{"formula": "fergusonite-type calcium molybdate", "case": "substitutional germanium impurity at the molybdenum site, 1 in 4", "xc": "r2SCAN-L", "net spin magnetic moment per cell [μ_B]": 2, "largest local spin magnetic moment μ_spin [μ_B]": 0.598}
{"formula": "Co3 Ga2 Zn1", "sg": "P4/mmm, tetragonal", "xc": "hybrid DFT (HSE06)", "computed bandgap energy [eV]": 0.00}
{"formula": "η-manganese(II) nitride", "xc": "SevenNet-0 (machine-learned potential)", "remark": "not the ground state", "atomic volume [Å³/atom]": 9.9}
{"formula": "Cr2 Mn3 V1", "sg": "P4/mmm, tetragonal", "xc": "PET-OMat-S (machine-learned potential)", "VRH shear modulus G [GPa]": 102.3, "isotropic Young's modulus in the Voigt–Reuss–Hill (VRH) scheme [GPa]": 261.7, "elastic constant C11 [GPa]": 351.3, "elastic constant C12 [GPa]": 120.2, "elastic constant C13 [GPa]": 120.6, "elastic constant C33 [GPa]": 349.3}
{"formula": "As1 La5 P4", "case": "slab cut parallel to the (001) plane, about 11 Å thick ({110} on the underlying cubic axes), with Nd for the outermost La", "xc": "DFT (r2SCAN)", "net magnetic moment μ [μB per atom]": 0.62}
{"formula": "Co2 Mn3", "sg": "C2/c, monoclinic", "xc": "DFT (PBEsol)", "E_form [eV per atom]": -0.05}
{"formula": "Co1 Cu6 Ni3", "sg": "C2, monoclinic", "xc": "SevenNet-0 (machine-learned potential)", "compression modulus [GPa]": 150}
{"formula": "Al2 As3 Ga2 P1", "sg": "Pmm2, orthorhombic", "case": "substitutional antimony impurity at the arsenic site (site 1 of 2), 1 in 12", "xc": "PBEsol+D3(BJ)", "computed max. energy gap near EF [eV]": 0.989, "computed highest occupied to lowest unoccupied eigenvalue gap [eV]": 0.989}
{"formula": "Al2 La1 Pd4 Zn1", "sg": "R-3m, rhombohedral", "case": "substitutional cadmium impurity at the zinc site, 1 in 4", "xc": "DFT (PBEsol)", "ΔE_sub [eV]": 0.88}
{"formula": "Ta4Nb4CN3", "sg": "P3m1", "case": "neutral O interstitial, 48-atom cell, from the pure elements", "xc": "DFT (r2SCAN)", "formation enthalpy [eV]": -2.76}
{"formula": "In1 Si1 Te3", "sg": "P-31m, trigonal", "xc": "HSE06+D3(BJ)", "computed max. energy gap near EF [eV]": 1.109, "computed highest occupied to lowest unoccupied eigenvalue gap [eV]": 1.109}
{"formula": "minium (lead(II,IV) oxide)", "case": "substitutional bismuth impurity at the lead site (6-fold site), 1 in 12", "xc": "DFT (r2SCAN)", "net spin magnetic moment per cell [μ_B]": 0.999, "largest local spin magnetic moment μ_spin [μ_B]": 0.146}
{"formula": "Cs2CaCd2Te4", "sg": "C2/m", "case": "neutral Te vacancy (3-fold site), 36-atom cell, from the pure elements", "xc": "r2SCAN+D3(BJ)-ATM", "remark": "doubtful: it includes the strain energy of another functional's geometry", "formation enthalpy [eV]": 2.61}
{"formula": "Ni1 Ru1 Sc2", "sg": "Fm-3m, cubic", "case": "neutral nickel on the ruthenium site, 32-atom cell, from the pure elements", "xc": "DFT (PBEsol)", "formation enthalpy [eV]": 0.21}
{"formula": "Al1 Ga5 N6", "sg": "C222, orthorhombic", "case": "neutral gallium monovacancy (site 1 of 3), 24-atom cell", "xc": "mBJ", "remark": "doubtful: the cell, or its vacuum, may be too small for this result", "net spin magnetic moment per cell [μ_B]": 1, "largest local spin magnetic moment μ_spin [μ_B]": 0.437}
{"formula": "Al3 Au1 Ga3 La1", "sg": "P4mm, tetragonal", "xc": "PET-OMAD-S (machine-learned potential)", "compression modulus [GPa]": 75}